DFT results

Crystal  Space group  System  measured  Method  Remark  Magnetization M [Bohr magnetons per atom]
tetragonal Mn2RuGa3  No. 123  -  -  optB88-vdW  -  0.92
monoclinic CoPdNi4  No. 10  -  -  DFT-HSE06  doubtful: it relaxed to a cell whose proportions differ from the given one's by over 8%  0.96
cubic HfFeIrZn  No. 216  on the lattice of TiFeIrZn  -  DFT (LDA)  -  0.10
cubic Cs2KMoF6  No. 225  -  -  PBEsol+SOC  -  0.30
Mn2CoAl  F-43m  +0.5% uniaxial strain along [001]  unstrained Mn2CoAl (inverse Heusler, F-43m): saturation moment per atom = 0.5 μB  DFT-PBEsol  doubtful  0.50
OsAlCl6  R-3m  -  -  DFT-PBEsol  not the ground state  0.00
PtNi3O6  R3  -  -  PBEsol+SOC  -  0.00
tetragonal EuAgSF  No. 129  -  -  DFT-HSE06  -  1.75
tetragonal CrRh4CuGa2  No. 123  at 5 GPa  -  DFT-r2SCAN  -  0.00
tetragonal CoRu3Pd4Si4  No. 121  -  -  DFT-PBEsol  -  0.10
orthorhombic MgTi2Pt2  No. 71  on the lattice of MgSc2Pt2  -  WC  -  0.20
tetragonal NaMnSb  No. 129  -1.5% uniaxial strain along [100]  -  PBEsol+SOC  -  0.00